Relaxed structures from a DFT study of interstitial F at the Ga core of the 30° Shockley partial in GaAs (F-43m)

They can include metastable forms and reference structures, such as a clean host or a free molecule. Learned potentials proposed many of the starting structures, and made any amorphous part.

The defect in the perfect supercell (As288FGa288, charge -1), relaxed in r2SCAN:
577
Lattice="20.8284 -19.6372 0 20.8284 19.6372 0 0 0 16.0337" pbc="T T T"
As 20.826 -17.184 0
Ga 23.14 -16.366 0
As 16.198 -13.909 0
As 23.141 -13.911 0
Ga 18.512 -13.092 0
Ga 25.455 -13.092 0
As 11.57 -10.635 -0.001
As 18.512 -10.637 0
As 25.455 -10.637 0
Ga 13.885 -9.818 0
Ga 20.827 -9.819 0
Ga 27.771 -9.819 -0.001
As 13.885 -7.363 0
As 20.826 -7.365 -0.001
As 27.764 -7.364 0.002
Ga 9.258 -6.544 0
Ga 16.199 -6.545 0
Ga 23.14 -6.547 -0.001
Ga 30.079 -6.548 0.001
As 9.258 -4.09 -0.001
As 16.199 -4.091 0
As 23.14 -4.093 0.001
As 30.085 -4.092 0
As 37.029 -4.097 0.008
Ga 4.631 -3.273 0.001
Ga 11.571 -3.271 -0.001
Ga 18.514 -3.274 -0.001
Ga 25.454 -3.274 0.002
As 4.629 -0.818 0
As 11.572 -0.817 0
As 18.515 -0.82 -0.001
As 25.457 -0.819 0
As 32.399 -0.819 0
As 39.341 -0.821 -0.001
Ga 6.942 0.001 0
Ga 13.886 0.001 0
Ga 20.83 -0.002 0
Ga 27.773 -0.001 -0.001
Ga 34.712 0.005 0.001
As 6.943 2.455 0
As 13.887 2.454 0
As 20.83 2.451 0.001
As 27.771 2.454 0
As 34.711 2.46 0.002
Ga 9.257 3.275 0
Ga 16.203 3.271 0.001
Ga 23.144 3.272 0
Ga 30.085 3.276 0.002
Ga 37.027 3.272 -0.001
As 9.258 5.729 0
As 16.204 5.722 0.003
As 23.144 5.726 0
As 30.084 5.73 0.001
Ga 11.573 6.549 -0.001
Ga 18.516 6.549 0
Ga 25.458 6.545 0
Ga 32.399 6.548 -0.001
As 11.572 9.002 0
As 25.458 9 0
Ga 13.889 9.82 -0.001
Ga 20.827 9.819 0.001
Ga 27.771 9.819 0
As 13.891 12.274 0.008
As 27.774 12.274 0.001
Ga 23.14 13.089 0
As 23.149 15.545 0.003
Ga 18.513 16.359 -0.001
Ga 20.825 19.634 -0.001
Ga 19.668 -16.367 2.004
As 19.669 -13.911 2.004
As 26.614 -13.909 2.004
Ga 15.041 -13.091 2.004
Ga 21.983 -13.093 2.004
As 15.041 -10.636 2.004
As 21.983 -10.638 2.004
As 28.928 -10.636 2.004
Ga 10.414 -9.817 2.004
Ga 17.355 -9.818 2.004
Ga 24.298 -9.82 2.004
As 10.416 -7.363 2.004
As 17.355 -7.364 2.004
As 24.294 -7.365 2.004
As 31.242 -7.362 2.004
Ga 12.729 -6.544 2.004
Ga 19.67 -6.546 2.004
Ga 26.608 -6.546 2.004
Ga 33.563 -6.548 2.004
As 5.79 -4.091 2.004
As 12.729 -4.09 2.004
As 19.669 -4.092 2.004
As 26.613 -4.092 2.004
As 33.555 -4.091 2.004
Ga 8.102 -3.272 2.004
Ga 15.042 -3.272 2.004
Ga 21.983 -3.275 2.004
Ga 28.931 -3.275 2.004
Ga 35.874 -3.28 2.004
As 1.156 -0.82 2.004
As 8.101 -0.817 2.004
As 15.043 -0.818 2.004
As 21.986 -0.821 2.004
As 28.928 -0.819 2.004
As 35.868 -0.82 2.004
Ga 3.469 -0.001 2.004
Ga 10.414 0.002 2.004
Ga 17.359 -0.002 2.004
Ga 24.301 -0.001 2.004
Ga 31.244 -0.003 2.004
Ga 38.182 -0.005 2.004
As 17.36 2.45 2.004
As 3.47 2.454 2.004
As 10.415 2.456 2.004
As 24.3 2.453 2.004
As 31.241 2.454 2.004
As 38.183 2.453 2.004
Ga 5.784 3.273 2.004
Ga 12.73 3.276 2.004
Ga 19.673 3.273 2.004
Ga 26.615 3.272 2.004
Ga 33.554 3.278 2.004
As 12.73 5.729 2.004
As 19.673 5.726 2.004
As 26.615 5.727 2.004
As 33.554 5.732 2.004
Ga 8.101 6.548 2.004
Ga 15.046 6.548 2.004
Ga 21.987 6.546 2.004
Ga 28.928 6.549 2.004
As 15.046 9 2.004
As 21.987 8.999 2.004
As 28.928 9.003 2.004
Ga 10.417 9.822 2.004
Ga 17.362 9.821 2.004
Ga 24.299 9.818 2.004
As 17.356 12.274 2.004
As 24.301 12.272 2.004
Ga 19.67 13.086 2.004
Ga 26.613 13.091 2.004
As 19.672 15.543 2.004
Ga 21.984 16.361 2.004
As 20.826 -17.184 4.008
Ga 23.14 -16.366 4.008
As 16.198 -13.909 4.008
As 23.141 -13.911 4.008
Ga 18.512 -13.092 4.008
Ga 25.455 -13.092 4.008
As 11.57 -10.635 4.009
As 18.512 -10.637 4.008
As 25.455 -10.637 4.008
Ga 13.885 -9.818 4.009
Ga 20.827 -9.819 4.008
Ga 27.771 -9.819 4.009
As 13.885 -7.363 4.009
As 20.826 -7.365 4.009
As 27.764 -7.364 4.006
Ga 9.258 -6.544 4.008
Ga 16.199 -6.545 4.009
Ga 23.14 -6.547 4.01
Ga 30.079 -6.548 4.007
As 9.258 -4.09 4.009
As 16.199 -4.091 4.009
As 23.14 -4.093 4.008
As 30.085 -4.092 4.009
As 37.029 -4.097 4
Ga 4.631 -3.273 4.007
Ga 11.571 -3.271 4.008
Ga 18.514 -3.274 4.009
Ga 25.454 -3.274 4.007
Ga 32.406 -3.278 4.017
As 4.629 -0.818 4.008
As 11.572 -0.817 4.008
As 18.515 -0.82 4.009
As 25.457 -0.819 4.008
As 32.399 -0.819 4.009
As 39.341 -0.82 4.009
Ga 6.942 0.001 4.008
Ga 13.886 0.001 4.008
Ga 20.83 -0.002 4.008
Ga 27.773 -0.001 4.009
Ga 34.712 0.005 4.007
As 6.943 2.455 4.008
As 13.887 2.454 4.008
As 20.83 2.451 4.007
As 27.771 2.454 4.008
As 34.711 2.46 4.006
Ga 9.257 3.275 4.008
Ga 16.203 3.271 4.007
Ga 23.144 3.272 4.008
Ga 30.085 3.276 4.007
Ga 37.027 3.272 4.009
As 9.258 5.729 4.009
As 16.204 5.722 4.005
As 23.144 5.726 4.008
As 30.084 5.73 4.008
Ga 11.573 6.549 4.009
Ga 18.516 6.549 4.008
Ga 25.458 6.545 4.008
Ga 32.399 6.548 4.01
As 11.572 9.002 4.009
As 18.514 9.001 4.011
As 25.458 9 4.008
Ga 13.889 9.82 4.009
Ga 20.827 9.819 4.007
Ga 27.771 9.819 4.008
As 13.891 12.274 4
As 20.828 12.273 4.011
As 27.774 12.274 4.007
Ga 16.216 13.08 4.027
Ga 23.14 13.089 4.008
As 23.149 15.545 4.005
Ga 18.513 16.359 4.01
Ga 20.825 19.634 4.009
Ga 19.668 -16.365 6.013
As 19.67 -13.909 6.012
As 26.613 -13.91 6.012
Ga 15.042 -13.091 6.013
Ga 21.984 -13.092 6.012
As 15.041 -10.636 6.013
As 21.984 -10.637 6.012
As 28.927 -10.636 6.013
Ga 10.413 -9.817 6.013
Ga 17.355 -9.819 6.013
Ga 24.299 -9.819 6.013
As 10.414 -7.362 6.013
As 17.356 -7.364 6.013
As 24.298 -7.365 6.013
As 31.227 -7.363 6.01
Ga 33.545 -6.558 5.993
Ga 12.728 -6.545 6.013
Ga 19.67 -6.546 6.013
Ga 26.615 -6.548 6.015
As 5.786 -4.09 6.013
As 12.728 -4.09 6.013
As 19.671 -4.092 6.013
As 26.608 -4.092 6.01
As 33.56 -4.094 6.02
Ga 8.099 -3.272 6.013
Ga 15.042 -3.272 6.013
Ga 21.985 -3.274 6.013
Ga 28.923 -3.277 6.011
Ga 35.877 -3.259 5.994
As 1.157 -0.82 6.013
As 8.1 -0.818 6.013
As 15.043 -0.818 6.013
As 21.986 -0.82 6.013
As 28.929 -0.819 6.012
As 35.864 -0.806 6.01
Ga 3.468 -0.001 6.012
Ga 10.414 0.001 6.012
Ga 17.358 0 6.013
Ga 24.301 -0.001 6.013
Ga 31.243 0.006 6.01
Ga 38.183 -0.003 6.014
As 3.47 2.454 6.012
As 10.414 2.455 6.013
As 17.358 2.453 6.013
As 24.301 2.453 6.013
As 31.241 2.461 6.01
As 38.183 2.455 6.013
Ga 5.784 3.273 6.012
Ga 12.729 3.276 6.012
Ga 19.673 3.27 6.011
Ga 26.615 3.272 6.013
Ga 33.558 3.272 6.015
As 12.73 5.728 6.013
As 19.674 5.722 6.009
As 26.614 5.727 6.013
As 33.556 5.728 6.013
Ga 8.099 6.548 6.013
Ga 15.048 6.542 6.008
Ga 21.986 6.546 6.012
Ga 28.928 6.546 6.013
As 15.052 8.989 6.005
As 21.987 8.999 6.012
As 28.928 9.001 6.013
Ga 10.415 9.821 6.014
Ga 17.359 9.844 6.011
Ga 24.299 9.818 6.012
As 24.306 12.273 6.009
Ga 19.647 13.08 6.01
Ga 26.616 13.092 6.011
As 19.684 15.54 6.006
Ga 21.989 16.36 6.008
As 17.333 12.29 6.057
Ga 20.828 -19.632 8.018
As 20.83 -17.178 8.017
Ga 23.142 -16.362 8.017
As 16.199 -13.909 8.017
As 23.143 -13.908 8.017
Ga 18.512 -13.092 8.017
Ga 25.456 -13.09 8.017
As 11.571 -10.635 8.017
As 18.513 -10.637 8.017
As 25.457 -10.636 8.017
Ga 13.885 -9.818 8.017
Ga 20.827 -9.819 8.017
Ga 27.772 -9.816 8.02
As 13.885 -7.363 8.017
As 20.827 -7.364 8.017
As 27.774 -7.363 8.017
Ga 30.098 -6.557 8.041
Ga 9.256 -6.545 8.017
Ga 16.199 -6.545 8.017
Ga 23.142 -6.547 8.017
As 9.257 -4.09 8.017
As 16.199 -4.091 8.017
As 23.142 -4.092 8.017
As 30.072 -4.096 8.01
As 37.059 -4.049 7.965
Ga 4.625 -3.274 8.017
Ga 11.571 -3.271 8.017
Ga 18.514 -3.273 8.017
Ga 25.457 -3.275 8.018
Ga 32.377 -3.257 8.011
As 4.627 -0.819 8.017
As 11.571 -0.817 8.017
As 18.515 -0.819 8.017
As 25.458 -0.82 8.017
As 32.399 -0.804 8.01
As 39.347 -0.805 8.02
Ga 6.94 -0.001 8.017
Ga 13.885 0.002 8.017
Ga 20.829 -0.001 8.017
Ga 27.774 -0.002 8.017
Ga 34.727 -0.008 8.039
As 6.941 2.453 8.017
As 13.886 2.455 8.017
As 20.829 2.453 8.017
As 27.772 2.454 8.017
As 34.713 2.452 8.018
Ga 9.254 3.271 8.017
Ga 16.2 3.275 8.017
Ga 23.143 3.273 8.017
Ga 30.087 3.273 8.017
Ga 37.026 3.271 8.019
As 9.253 5.723 8.017
As 16.2 5.727 8.018
As 23.143 5.727 8.017
As 30.085 5.729 8.017
Ga 11.566 6.543 8.018
Ga 18.517 6.542 8.011
Ga 25.457 6.546 8.017
Ga 32.4 6.546 8.017
As 11.56 8.991 8.02
As 18.517 8.99 8.006
As 25.457 9.001 8.017
Ga 13.877 9.797 7.999
Ga 20.827 9.819 8.016
Ga 27.77 9.819 8.017
As 13.856 12.228 7.964
As 20.839 12.273 8.006
As 27.772 12.274 8.017
Ga 23.146 13.09 8.011
As 23.142 15.545 8.018
Ga 18.53 16.379 8
Ga 16.138 13.134 8.122
Ga 19.667 -16.366 10.021
As 19.67 -13.91 10.021
As 26.613 -13.91 10.021
Ga 15.042 -13.091 10.021
Ga 21.983 -13.092 10.021
As 15.042 -10.636 10.021
As 21.984 -10.637 10.021
As 28.931 -10.635 10.021
Ga 10.413 -9.818 10.021
Ga 17.356 -9.818 10.021
Ga 24.299 -9.819 10.021
Ga 31.241 -9.79 10.021
As 10.414 -7.363 10.021
As 17.356 -7.364 10.021
As 24.299 -7.364 10.021
As 31.299 -7.344 10.021
Ga 12.728 -6.545 10.021
Ga 19.67 -6.546 10.021
Ga 26.616 -6.549 10.021
Ga 33.695 -6.498 10.021
As 5.786 -4.091 10.021
As 12.728 -4.09 10.021
As 19.671 -4.092 10.021
As 26.613 -4.093 10.021
As 33.493 -4.046 10.021
Ga 35.87 -3.41 10.021
Ga 8.098 -3.272 10.021
Ga 15.042 -3.272 10.021
Ga 21.985 -3.274 10.021
Ga 28.931 -3.276 10.021
As 35.871 -0.874 10.021
As 1.156 -0.82 10.021
As 8.099 -0.818 10.021
As 15.043 -0.818 10.021
As 21.986 -0.82 10.021
As 28.929 -0.82 10.021
Ga 3.468 -0.002 10.021
Ga 10.413 0.001 10.021
Ga 17.358 0.001 10.021
Ga 24.302 -0.001 10.021
Ga 31.245 -0.001 10.021
Ga 38.158 -0.008 10.021
As 3.47 2.454 10.021
As 10.414 2.455 10.021
As 17.358 2.454 10.021
As 24.3 2.454 10.021
As 31.243 2.456 10.021
As 38.184 2.451 10.021
Ga 5.784 3.273 10.021
Ga 12.729 3.276 10.021
Ga 19.672 3.274 10.021
Ga 26.615 3.272 10.021
Ga 33.559 3.272 10.021
As 12.729 5.728 10.021
As 19.671 5.726 10.021
As 26.614 5.727 10.021
As 33.556 5.728 10.021
Ga 8.099 6.549 10.021
Ga 21.984 6.547 10.021
Ga 28.928 6.547 10.021
Ga 15.043 6.558 10.021
As 15.043 9.008 10.021
As 21.985 9 10.021
As 28.928 9.002 10.021
Ga 17.376 9.799 10.021
Ga 24.298 9.819 10.021
As 17.417 12.23 10.021
As 24.3 12.274 10.021
Ga 19.696 13.079 10.021
Ga 26.612 13.091 10.021
F 15.035 13.91 10.02
As 19.663 15.542 10.021
Ga 21.973 16.359 10.021
Ga 16.139 13.133 11.921
Ga 20.828 -19.632 12.024
As 20.83 -17.178 12.025
Ga 23.142 -16.362 12.025
As 16.199 -13.909 12.025
As 23.142 -13.908 12.025
Ga 18.512 -13.092 12.025
Ga 25.456 -13.09 12.025
As 11.571 -10.635 12.025
As 18.513 -10.637 12.025
As 25.456 -10.636 12.025
Ga 13.885 -9.818 12.025
Ga 20.827 -9.819 12.025
Ga 27.772 -9.816 12.023
As 13.885 -7.363 12.025
As 20.827 -7.365 12.025
As 27.774 -7.363 12.025
Ga 30.098 -6.557 12.001
Ga 9.256 -6.545 12.025
Ga 16.199 -6.545 12.025
Ga 23.142 -6.547 12.025
As 9.257 -4.09 12.025
As 16.199 -4.091 12.025
As 23.142 -4.092 12.025
As 30.072 -4.096 12.032
Ga 4.625 -3.274 12.024
Ga 11.571 -3.271 12.025
Ga 18.514 -3.273 12.025
Ga 25.457 -3.275 12.024
Ga 32.377 -3.257 12.031
As 4.627 -0.819 12.025
As 11.571 -0.817 12.025
As 18.515 -0.819 12.025
As 25.458 -0.82 12.025
As 32.399 -0.804 12.032
As 39.347 -0.806 12.022
Ga 6.94 -0.001 12.025
Ga 13.885 0.002 12.025
Ga 20.829 -0.001 12.025
Ga 27.774 -0.002 12.025
Ga 34.727 -0.008 12.002
As 6.941 2.453 12.025
As 13.886 2.455 12.025
As 20.829 2.453 12.025
As 27.772 2.454 12.025
As 34.713 2.452 12.024
Ga 9.254 3.271 12.025
Ga 16.2 3.275 12.024
Ga 23.143 3.273 12.025
Ga 30.087 3.273 12.025
Ga 37.026 3.272 12.023
As 9.253 5.723 12.025
As 16.2 5.727 12.024
As 23.143 5.727 12.025
As 30.085 5.729 12.025
Ga 11.566 6.544 12.024
Ga 18.517 6.542 12.031
Ga 25.457 6.546 12.025
Ga 32.4 6.546 12.025
As 11.561 8.991 12.022
As 18.517 8.989 12.036
As 25.457 9.001 12.025
Ga 13.877 9.797 12.042
Ga 20.827 9.819 12.026
Ga 27.77 9.819 12.025
As 20.839 12.273 12.036
As 27.772 12.274 12.025
Ga 23.146 13.09 12.031
As 23.142 15.545 12.024
Ga 18.529 16.378 12.042
As 37.059 -4.05 12.077
As 13.856 12.228 12.078
Ga 19.668 -16.365 14.029
As 19.67 -13.909 14.03
As 26.613 -13.91 14.03
Ga 15.041 -13.091 14.029
Ga 21.984 -13.092 14.029
As 15.041 -10.636 14.029
As 21.984 -10.637 14.03
As 28.927 -10.636 14.029
Ga 10.413 -9.817 14.029
Ga 17.355 -9.819 14.029
Ga 24.299 -9.819 14.029
As 10.414 -7.362 14.029
As 17.356 -7.364 14.029
As 24.298 -7.365 14.029
As 31.228 -7.363 14.032
Ga 33.545 -6.558 14.049
Ga 12.728 -6.545 14.029
Ga 19.67 -6.546 14.029
Ga 26.615 -6.548 14.027
As 5.786 -4.09 14.029
As 12.728 -4.09 14.029
As 19.67 -4.092 14.029
As 26.608 -4.092 14.032
As 33.56 -4.094 14.022
Ga 8.099 -3.272 14.029
Ga 15.042 -3.272 14.029
Ga 21.985 -3.274 14.029
Ga 28.923 -3.277 14.031
Ga 35.877 -3.259 14.049
As 1.157 -0.82 14.029
As 8.1 -0.818 14.029
As 15.043 -0.818 14.029
As 21.986 -0.82 14.029
As 28.929 -0.819 14.03
As 35.864 -0.806 14.032
Ga 3.468 -0.001 14.03
Ga 10.414 0.001 14.03
Ga 17.358 0 14.029
Ga 24.301 -0.001 14.029
Ga 31.243 0.006 14.032
Ga 38.183 -0.003 14.028
As 3.47 2.454 14.03
As 10.414 2.455 14.029
As 17.358 2.453 14.029
As 24.301 2.453 14.029
As 31.241 2.461 14.032
As 38.183 2.455 14.029
Ga 5.784 3.273 14.03
Ga 12.729 3.276 14.03
Ga 19.673 3.27 14.031
Ga 26.615 3.272 14.029
Ga 33.558 3.272 14.027
As 12.73 5.728 14.029
As 19.674 5.722 14.033
As 26.614 5.727 14.029
As 33.556 5.728 14.029
Ga 8.099 6.548 14.029
Ga 15.048 6.542 14.034
Ga 21.986 6.546 14.03
Ga 28.928 6.546 14.029
As 15.052 8.989 14.037
As 21.987 8.999 14.03
As 28.928 9.002 14.029
Ga 10.416 9.821 14.028
Ga 17.359 9.844 14.031
Ga 24.299 9.818 14.03
As 17.333 12.29 13.986
As 24.306 12.273 14.033
Ga 19.648 13.08 14.031
Ga 26.616 13.092 14.031
As 19.684 15.54 14.036
Ga 21.989 16.36 14.034
Ga 32.406 -3.278 16.026
As 18.514 9.001 16.031
As 20.828 12.273 16.031
Ga 16.216 13.08 16.015
